First-principles data

Formula & Symmetry & System & Method & Remark & Result & experimental value \\
\hline
Ga2Se3 & - & (010) film, about 12 Å thick & PBE0@PBE & - & electron affinity 3.6 eV & - \\
CrFeB$_{2}$(010) surface & #26 & 12.2 Å slab & PBEsol & - & surface energy 3.7 J/m2 & - \\
CoAgCu$_{3}$ & #44 & - & revPBE & - & net magnetic moment 0.3 μB/atom & - \\
InGaNSb & P3m1 & - & PBEsol & - & lattice constant a 3.864 Å; lattice constant c 6.602 Å; density 6.231 g/cm³; mean distance to the nearest neighbour 2.183 Å; shortest distance between two atoms 1.936 Å & - \\
hcp Cd & P63/mmc & - & PBE & doubtful & mean Fermi velocity 12.22 10⁵ m/s & - \\
ThCoAu & P63/mmc & - & PET-OMat-S (machine-learned potential) & - & formation energy -0.3 eV/atom & - \\
HfSnGe2O8 & P-1 & - & SCAN & doubtful: it includes the strain energy of another functional's geometry & energy of mixing from HfSn3O8 and HfGe3O8 in the C2/m structure 10.12 meV/atom & - \\
TiNbSiGe & #8 & - & PBEsol & - & density of states within about 0.4 eV of the Fermi level 0.503 states/eV per atom & - \\
NaNbS2 & P63/mmc & (10-10) surface, 14.8 Å film & PBE & - & work function 4.2 eV & - \\
MgAl & #166 & - & PBE & - & lattice constant a 3.059 Å; lattice constant c 14.45 Å; density 2.182 g/cm³; mean distance to the nearest neighbour 2.986 Å; shortest distance between two atoms 2.986 Å & - \\
SiO$_{2}$(010) surface & #9 & 13.1 Å slab & LAK & - & ionization energy 6.7 eV & SiO2 (amorphous): ionisation energy = 9.4 eV \\
TiTaSi$_{2}$(100) surface & #71 & 8.9 Å slab & PBE & doubtful & density of states within about 0.2 eV of the Fermi level 0.718 states/eV per atom & - \\